{"formula": "orthorhombic BrF2K3", "sg": "Immm", "case": "+4.5% uniaxial deformation along [100], cell otherwise fixed", "xc": "SevenNet-0 (machine-learned potential)", "total energy per atom referenced to zero strain [meV per atom]": 4.239, "uniaxial stress (tension positive) [GPa]": 1.013}